With PET-OMAD-S (machine-learned potential), we obtain for B3 BeTe a longitudinal speed of sound in a polycrystal of 4.625 km/s, a transverse speed of sound in a polycrystal of 2.738 km/s and an elastic Debye temperature of 321.6 K.